First-principles data

Q: What does one-shot HSE06 on r2SCAN+rVV10 orbitals and geometries give for a free-standing HfO2 slab (parent phase: monoclinic P21/c, orientation: (-111), cation layers: 6) (with 2 H2O taken up on each face, doped with 1 Ti for Hf per 44 Å² cell, dopants in the outermost cation layer) (remark: the same calculation in r2SCAN+rVV10 missed its lab check)?
A: The segregation energy relative to the slab center (negative = favorable) is -0.119 eV per Ti.

Task: estimate the LDA on r2SCAN+rVV10 geometries result for a free-standing ZrO2 slab (parent phase: monoclinic P21/c, orientation: (111), cation layers: 6) (bare, 1 Ti_Zr per 49 Å² cell, dopants in the second cation layer) (remark: the same calculation in r2SCAN+rVV10 missed its lab check).
Answer: segregation energy relative to the slab center (negative = favorable) -0.149 eV per Ti